Simulation summary

| Formula | Theory | Remark | Penetration barrier through the sheet from the most stable site [eV] |
|---|---|---|---|
| Mn/1T-SnS₂ monolayer with one upper-face S monovacancy (one Mn atom, no substrate) | rev-vdW-DF2 on r2SCAN+rVV10 geometries | not checked against measurements; may not be converged; assumes that the spin changes freely; a lower state that displaces an atom of the sheet isn't counted | 1.71 |
| one palladium atom on an unsupported 1T-ZrS₂ monolayer with two sulfur vacancies, one on each side, at the closest possible distance | HSE06+rVV10 on r2SCAN+rVV10 geometries | not checked against measurements; the empty opening is metastable | 1.13 |
| one scandium atom on an unsupported 1T-PtSe₂ monolayer with two selenium vacancies, one on each side, at the closest possible distance | RPBE on r2SCAN+rVV10 geometries | not checked against measurements; may not be converged; leaving the opening costs more; a lower state that displaces an atom of the sheet isn't counted | 0.55 |
| Sn/1T-TiS₂ monolayer with one upper-face S monovacancy (one Sn atom, no substrate) | r2SCAN+rVV10 | not checked against measurements | 3.32 |
| one Ag atom on free-standing pristine monolayer 1H-MoS2, at 2% biaxial tension | HSE06+rVV10 on r2SCAN+rVV10 geometries | not checked against measurements | 4.39 |